Computed values

[r2SCAN] Ti2MnNiPt2Al2 in P-4m2: states at the Fermi level = 0.41 per eV per atom
[r2SCAN] Ca1 Pt4 Zn8 in I4/mmm, no. 139: nearest neighbours (Pt–Zn) = 2.58 Å, nearest neighbours (Ca–Zn) = 2.99 Å